First-principles data

PET-OMat-S (machine-learned potential) predicts that CoPt4Zn (No. 123) has a single-crystal elastic constant C44 of 84.61 GPa, an isotropic Poisson ratio (VRH) of 0.333, a longitudinal sound velocity v_l (polycrystalline) of 4.189 km s⁻¹, a transverse wave speed c_T in a polycrystalline solid of 2.098 km s⁻¹ and a Debye temperature (elastic) of 287.0 K.
PET-OMAD-S (machine-learned potential) predicts that Ag3Cu7 (No. 166) has a single-crystal elastic constant C44 of 37.41 GPa and an isotropic Poisson ratio (VRH) of 0.354.
SevenNet-0 (machine-learned potential) predicts that NaLiTe (No. 189) has a single-crystal elastic constant C44 of 10.04 GPa and an isotropic Poisson ratio (VRH) of 0.276.
Stillinger-Weber (force field) gives CdHg3S2Te2 (R3m) a single-crystal elastic constant C44 of 17.66 GPa, an isotropic Poisson ratio (VRH) of 0.341, a longitudinal sound velocity v_l (polycrystalline) of 3.204 km s⁻¹, a transverse wave speed c_T in a polycrystalline solid of 1.574 km s⁻¹ and a Debye temperature (elastic) of 171.1 K.
SevenNet-0 (machine-learned potential) predicts that TiSiO4 (P-421m) has a single-crystal elastic constant C44 of 131.6 GPa, an isotropic Poisson ratio (VRH) of 0.269, a longitudinal sound velocity v_l (polycrystalline) of 10.06 km s⁻¹, a transverse wave speed c_T in a polycrystalline solid of 5.657 km s⁻¹ and a Debye temperature (elastic) of 890.6 K.
CHGNet 0.3.0 (machine-learned potential) predicts that Ba3Ru2O8 (No. 166) has a single-crystal elastic constant C44 of 14.06 GPa, a maximum phonon frequency at Γ (simulation cell) of 788.2 cm⁻¹, an isotropic Poisson ratio (VRH) of 0.385, a longitudinal sound velocity v_l (polycrystalline) of 3.527 km s⁻¹, a transverse wave speed c_T in a polycrystalline solid of 1.526 km s⁻¹ and a Debye temperature (elastic) of 197.3 K.
PET-OMAD-S (machine-learned potential) gives LaPd3In2 (P63/mmc) a single-crystal elastic constant C44 of 26.96 GPa and an isotropic Poisson ratio (VRH) of 0.381.
PBEsol gives GaB2P2Sb (No. 156) a single-crystal elastic constant C44 of 73.61 GPa, an isotropic Poisson ratio (VRH) of 0.201, an empirically predicted hardness H_V of 12.26 GPa, a longitudinal sound velocity v_l (polycrystalline) of 6.851 km s⁻¹, a transverse wave speed c_T in a polycrystalline solid of 4.190 km s⁻¹ and a Debye temperature (elastic) of 541.4 K.
PET-OMat-S (machine-learned potential) predicts that CoAlF6 (No. 148) has a single-crystal elastic constant C44 of 52.10 GPa, an isotropic Poisson ratio (VRH) of 0.087, a longitudinal sound velocity v_l (polycrystalline) of 4.997 km s⁻¹, a transverse wave speed c_T in a polycrystalline solid of 3.361 km s⁻¹ and a Debye temperature (elastic) of 478.2 K.
MACE-MPA-0 (machine-learned potential) predicts that La3PdGa3Ge2 (No. 189) has a single-crystal elastic constant C44 of 49.54 GPa and an isotropic Poisson ratio (VRH) of 0.332.
PET-OMat-S (machine-learned potential) predicts that AgBS2 (No. 161) (remark: doubtful: it relaxed to a cell whose proportions differ from the given one's by over 8%) has a single-crystal elastic constant C44 of 4.99 GPa and an isotropic Poisson ratio (VRH) of 0.359.
SevenNet-l3i5 (machine-learned potential) predicts that Ba2Ag (No. 164) has a single-crystal elastic constant C44 of 20.88 GPa, an isotropic Poisson ratio (VRH) of 0.432, a longitudinal sound velocity v_l (polycrystalline) of 3.461 km s⁻¹, a transverse wave speed c_T in a polycrystalline solid of 1.198 km s⁻¹ and a Debye temperature (elastic) of 110.3 K.
PET-OMat-S (machine-learned potential) gives YSc8 (I4/mmm) a single-crystal elastic constant C44 of 31.10 GPa, an isotropic Poisson ratio (VRH) of 0.311, a longitudinal sound velocity v_l (polycrystalline) of 4.774 km s⁻¹, a transverse wave speed c_T in a polycrystalline solid of 2.499 km s⁻¹ and a Debye temperature (elastic) of 282.9 K.
PET-OMat-S (machine-learned potential) predicts that Zr2Ni2Au (No. 127) has a single-crystal elastic constant C44 of 63.65 GPa, a maximum phonon frequency at Γ (simulation cell) of 253.7 cm⁻¹, an isotropic Poisson ratio (VRH) of 0.334, a longitudinal sound velocity v_l (polycrystalline) of 4.692 km s⁻¹, a transverse wave speed c_T in a polycrystalline solid of 2.341 km s⁻¹ and a Debye temperature (elastic) of 307.1 K.
EAM (force field) predicts that Co2AgCu (No. 139) (remark: doubtful: it relaxed to a cell whose proportions differ from the given one's by over 8%) has a single-crystal elastic constant C44 of 62.86 GPa and an isotropic Poisson ratio (VRH) of 0.373.
MACE-MPA-0 (machine-learned potential) predicts that CoGa2 (No. 139) has a single-crystal elastic constant C44 of 50.13 GPa, an isotropic Poisson ratio (VRH) of 0.294, a longitudinal sound velocity v_l (polycrystalline) of 4.724 km s⁻¹, a transverse wave speed c_T in a polycrystalline solid of 2.550 km s⁻¹ and a Debye temperature (elastic) of 341.2 K.
SevenNet-l3i5 (machine-learned potential) predicts that Co5Pd (No. 123) has a single-crystal elastic constant C44 of 112.6 GPa, an isotropic Poisson ratio (VRH) of 0.314, a longitudinal sound velocity v_l (polycrystalline) of 5.152 km s⁻¹, a transverse wave speed c_T in a polycrystalline solid of 2.683 km s⁻¹ and a Debye temperature (elastic) of 391.8 K.
MACE-MPA-0 (machine-learned potential) gives LaCuCoP2 (No. 119) (remark: doubtful: it relaxed to a cell whose proportions differ from the given one's by over 8%) a single-crystal elastic constant C44 of 45.10 GPa, an isotropic Poisson ratio (VRH) of 0.322, a longitudinal sound velocity v_l (polycrystalline) of 4.890 km s⁻¹, a transverse wave speed c_T in a polycrystalline solid of 2.508 km s⁻¹ and a Debye temperature (elastic) of 329.3 K.
r²SCAN gives TiCrIrZn (F-43m) a single-crystal elastic constant C44 of 134.1 GPa, a largest single-site spin moment (m_max) of 3.227 μ_B, an isotropic Poisson ratio (VRH) of 0.280, a longitudinal sound velocity v_l (polycrystalline) of 5.449 km s⁻¹, a transverse wave speed c_T in a polycrystalline solid of 3.010 km s⁻¹ and a Debye temperature (elastic) of 413.0 K.
PET-OMat-S (machine-learned potential) predicts that RhCo4Ga5 (No. 123) has a single-crystal elastic constant C44 of 89.61 GPa, an isotropic Poisson ratio (VRH) of 0.344, a longitudinal sound velocity v_l (polycrystalline) of 5.209 km s⁻¹, a transverse wave speed c_T in a polycrystalline solid of 2.541 km s⁻¹ and a Debye temperature (elastic) of 367.2 K.
PET-OMAD-S (machine-learned potential) gives Ru2IrSi3 (No. 123) a single-crystal elastic constant C44 of 91.63 GPa and an isotropic Poisson ratio (VRH) of 0.345.
PET-OMat-S (machine-learned potential) predicts that In3CuAl3Ge2 (No. 189) has a single-crystal elastic constant C44 of 24.82 GPa, a maximum phonon frequency at Γ (simulation cell) of 253.6 cm⁻¹, an isotropic Poisson ratio (VRH) of 0.329, a longitudinal sound velocity v_l (polycrystalline) of 3.775 km s⁻¹, a transverse wave speed c_T in a polycrystalline solid of 1.907 km s⁻¹ and a Debye temperature (elastic) of 235.0 K.
Stillinger-Weber (force field) predicts that Zn4Se2STe (No. 121) has a single-crystal elastic constant C44 of 41.05 GPa, a maximum phonon frequency at Γ (simulation cell) of 419.3 cm⁻¹, a Zn4Se3Te–Zn4S3Te mixing energy (I-42m endmembers as reference) of -0.916 meV atom⁻¹, an isotropic Poisson ratio (VRH) of 0.308, a longitudinal sound velocity v_l (polycrystalline) of 4.860 km s⁻¹ and a transverse wave speed c_T in a polycrystalline solid of 2.560 km s⁻¹.
PET-OMat-S (machine-learned potential) gives Y2CoAl (P4/mmm) a single-crystal elastic constant C44 of 41.69 GPa, an isotropic Poisson ratio (VRH) of 0.303, a longitudinal sound velocity v_l (polycrystalline) of 4.655 km s⁻¹, a transverse wave speed c_T in a polycrystalline solid of 2.475 km s⁻¹ and a Debye temperature (elastic) of 296.9 K.
MACE-MPA-0 (machine-learned potential) predicts that IrNi2 (No. 139) has a single-crystal elastic constant C44 of 148.4 GPa and an isotropic Poisson ratio (VRH) of 0.316.
EAM (force field) predicts that PtPd5Ag4 (P4/mmm) has a single-crystal elastic constant C44 of 58.84 GPa, an isotropic Poisson ratio (VRH) of 0.368, a longitudinal sound velocity v_l (polycrystalline) of 4.119 km s⁻¹, a transverse wave speed c_T in a polycrystalline solid of 1.880 km s⁻¹ and a Debye temperature (elastic) of 253.1 K.
MACE-MPA-0 (machine-learned potential) gives TaTi2Mo5 (P42/mmc) a single-crystal elastic constant C44 of 38.94 GPa, a maximum phonon frequency at Γ (simulation cell) of 251.5 cm⁻¹, an isotropic Poisson ratio (VRH) of 0.370, a longitudinal sound velocity v_l (polycrystalline) of 5.494 km s⁻¹, a transverse wave speed c_T in a polycrystalline solid of 2.493 km s⁻¹ and a Debye temperature (elastic) of 331.2 K.
PET-OMat-S (machine-learned potential) gives Mg3PdAl3Ge2 (No. 189) a single-crystal elastic constant C44 of 32.61 GPa, an isotropic Poisson ratio (VRH) of 0.308, a longitudinal sound velocity v_l (polycrystalline) of 5.299 km s⁻¹, a transverse wave speed c_T in a polycrystalline solid of 2.790 km s⁻¹ and a Debye temperature (elastic) of 354.0 K.
PET-OMat-S (machine-learned potential) gives NbW2Si6 (No. 139) a single-crystal elastic constant C44 of 163.8 GPa, an isotropic Poisson ratio (VRH) of 0.202, a longitudinal sound velocity v_l (polycrystalline) of 6.880 km s⁻¹, a transverse wave speed c_T in a polycrystalline solid of 4.206 km s⁻¹ and a Debye temperature (elastic) of 573.2 K.
PET-OMat-S (machine-learned potential) predicts that BaCuCrAs2 (No. 119) has a single-crystal elastic constant C44 of 28.93 GPa, an isotropic Poisson ratio (VRH) of 0.269, a longitudinal sound velocity v_l (polycrystalline) of 3.909 km s⁻¹, a transverse wave speed c_T in a polycrystalline solid of 2.196 km s⁻¹ and a Debye temperature (elastic) of 259.3 K.
EAM (force field) gives Fe4Co3Ni9 (R-3m) a single-crystal elastic constant C44 of 56.91 GPa and an isotropic Poisson ratio (VRH) of 0.319.
PET-OMat-S (machine-learned potential) gives Ba2CrO3F (No. 129) a single-crystal elastic constant C44 of 22.35 GPa, an isotropic Poisson ratio (VRH) of 0.305, a longitudinal sound velocity v_l (polycrystalline) of 4.862 km s⁻¹, a transverse wave speed c_T in a polycrystalline solid of 2.575 km s⁻¹ and a Debye temperature (elastic) of 337.6 K.